Computed values

Crystal	Space group	Case	Theory	Result
Li14ZnNb14O42	R3	no spin	r2SCAN	ρ 4.53 g cm⁻³; crystal binding energy relative to isolated atoms 5.99 eV/atom
AcNbO4	I41/a	-	r2SCAN+rVV10	ρ 7.03 g cm⁻³; formation energy with respect to competing phases -99 meV per atom; crystal binding energy relative to isolated atoms 7.13 eV/atom
RbCuO2	Cmcm	-	DD-r2SCANH with spin-orbit coupling	theoretical band-gap energy 4.49 eV
Ba₄In₂O	I4₁/amd	-	r2SCAN+rVV10	elongation of the equilibrium crystal habit 1.11; equilibrium morphology flatness 1; percentage of total facet area from the dominant form in the equilibrium morphology 38 %; average surface energy γ_avg of the Wulff particle 0.62 J/m^2; E_f of a 5 nm nanoparticle -1.033 eV/atom; sphericity (Wulff construction) 0.96
Co₂Ni₅	C2/c	(201) slab	r2SCAN	WF 5.00 eV
Pt9Ga3B4	P-62c	(10-12) surface	r2SCAN	surface energy γ 1.34 J/m^2
antiperovskite Tb₃AlC	-	(110) slab	r2SCAN	surface energy γ 1.27 J/m^2
Ti₃Zn₃N	Fd3̄m	(331) slab	r2SCAN	surface energy γ 2.11 J/m^2